First-principles data

We ran r2SCAN on Ta5Os3C in P63/mcm and found that its density is 17.87 g/cm³, its cohesive energy E$_{c}$ is 8.32 eV/atom and its DOS at E$_{F}$ is 0.50 per eV per atom.
When monoclinic PaNi$_{2}$B$_{2}$ in C2/c is calculated with r2SCAN, the density is 10.26 g/cm³, the energy relative to competing phases is 75 meV/atom, the cohesive energy E$_{c}$ is 6.09 eV/atom and the DOS at E$_{F}$ is 0.70 per eV per atom.
We ran r2SCAN on tetragonal K$_{3}$Ni$_{2}$Cl$_{2}$F$_{5}$ in I4/mmm and found that its density is 3.41 g/cm³, its energy relative to competing phases is 18 meV/atom and its cohesive energy E$_{c}$ is 3.98 eV/atom.
We ran r2SCAN on triclinic CoMn(CN)$_{3}$ in P-1 and found that its density is 3.02 g/cm³, its energy relative to competing phases is 301 meV/atom, its cohesive energy E$_{c}$ is 5.50 eV/atom and its DOS at E$_{F}$ is 0.07 per eV per atom.
When tetragonal Ca$_{2}$V$_{3}$S$_{5}$ in P4$_{2}$/m is calculated with r2SCAN, the density is 3.49 g/cm³ and the cohesive energy E$_{c}$ is 4.94 eV/atom.
We ran HSE06 on monoclinic TlLu$_{6}$Sc$_{5}$O$_{18}$ in Pc and found that its density is 7.96 g/cm³ and its energy relative to competing phases is 65 meV/atom.
When rhombohedral Lu$_{3}$O$_{4}$I in R-3m is calculated with r2SCAN, the density is 9.05 g/cm³, the energy relative to competing phases is 137 meV/atom and the cohesive energy E$_{c}$ is 6.57 eV/atom.
When tetragonal KZn2As2 in #139 is calculated with r2SCAN+rVV10, the density is 4.69 g/cm³, the energy relative to competing phases is 29 meV/atom, the cohesive energy E$_{c}$ is 2.50 eV/atom and the DOS at E$_{F}$ is 0.28 per eV per atom.
We ran r2SCAN on tetragonal Li$_{3}$BaMg in I4mm and found that its density is 1.92 g/cm³, its energy relative to competing phases is 67 meV/atom, its cohesive energy E$_{c}$ is 1.66 eV/atom and its DOS at E$_{F}$ is 0.70 per eV per atom.
When hexagonal CsZrCl$_{3}$ in P6$_{3}$/mmc is calculated with r2SCAN+rVV10, the density is 3.88 g/cm³, the energy relative to competing phases is 113 meV/atom and the cohesive energy E$_{c}$ is 4.20 eV/atom.
When trigonal Cs$_{3}$Ba$_{6}$Ge$_{2}$Cl$_{7}$ in P-31m is calculated with r2SCAN, the density is 3.83 g/cm³, the energy relative to competing phases is 21 meV/atom and the cohesive energy E$_{c}$ is 3.66 eV/atom.
We ran r2SCAN on orthorhombic LuAlO$_{3}$ in Pnma and found that its density is 8.37 g/cm³, its energy relative to competing phases is 8 meV/atom and its cohesive energy E$_{c}$ is 6.90 eV/atom. Measurements on it find a density of 8.34 g/cm³ (perovskite, single crystal).
We ran PBE on trigonal Cr(OH)$_{3}$ in P31m and found that its density is 2.91 g/cm³, its energy relative to competing phases is 85 meV/atom and its cohesive energy E$_{c}$ is 4.19 eV/atom. As measured, Cr(OH)3 (amorphous) has a density of 2.9 g/cm³.
When tetragonal MnFeGe in P4/nmm is calculated with PBE, the density is 7.61 g/cm³, the energy relative to competing phases is 18 meV/atom, the cohesive energy E$_{c}$ is 4.28 eV/atom and the DOS at E$_{F}$ is 0.57 per eV per atom.
When rhombohedral Cr$_{3}$MoS$_{6}$ in R-3 is calculated with r2SCAN, the density is 4.16 g/cm³ and the cohesive energy E$_{c}$ is 4.34 eV/atom.
When BeHF in P-1 is calculated with r2SCAN, the density is 1.53 g/cm³, the energy relative to competing phases is 32 meV/atom and the cohesive energy E$_{c}$ is 4.10 eV/atom.
We ran r2SCAN+rVV10 on cubic Ba$_{2}$Pb in Fm-3m and found that its density is 5.36 g/cm³, its energy relative to competing phases is 75 meV/atom and its cohesive energy E$_{c}$ is 3.19 eV/atom.
When trigonal Ti$_{3}$NbAl$_{2}$ in P-3m1 is calculated with r2SCAN, the density is 4.85 g/cm³, the cohesive energy E$_{c}$ is 4.97 eV/atom and the DOS at E$_{F}$ is 0.96 per eV per atom.
We ran PBE on hexagonal CaMgPt$_{2}$As$_{2}$ in P6$_{3}$/mmc and found that its density is 8.56 g/cm³, its energy relative to competing phases is 65 meV/atom, its cohesive energy E$_{c}$ is 4.20 eV/atom and its DOS at E$_{F}$ is 0.56 per eV per atom.
We ran r2SCAN+rVV10 on rhombohedral KGdO$_{2}$ in R-3m and found that its density is 5.78 g/cm³, its energy relative to competing phases is -159 meV/atom and its cohesive energy E$_{c}$ is 5.70 eV/atom. Experimentally, KGdO2 (R-3m) has a density of 5.65 g/cm³ (α-NaFeO2 type, powder, directly measured, not X-ray density).
We ran r2SCAN on tetragonal AgZrF$_{6}$ in I4/mmm and found that its density is 3.45 g/cm³, its energy relative to competing phases is 79 meV/atom and its cohesive energy E$_{c}$ is 4.68 eV/atom.
When rhombohedral SiO$_{2}$ in R-3 is calculated with r2SCAN, the density is 1.86 g/cm³, the energy relative to competing phases is 16 meV/atom and the cohesive energy E$_{c}$ is 6.46 eV/atom. When SiO2 (low-tridymite) is measured, the density is 2.26 g/cm³ (298 K). When SiO2 (phase not stated) is measured, the cohesive energy is 433 kcal/mol.
When CoFe2Se4 in I-4 is calculated with r2SCAN, the density is 4.96 g/cm³ and the cohesive energy E$_{c}$ is 3.77 eV/atom.
When tetragonal MgAlGe in P4/nmm is calculated with PBE, the density is 3.55 g/cm³, the energy relative to competing phases is 78 meV/atom, the cohesive energy E$_{c}$ is 2.95 eV/atom and the DOS at E$_{F}$ is 0.37 per eV per atom.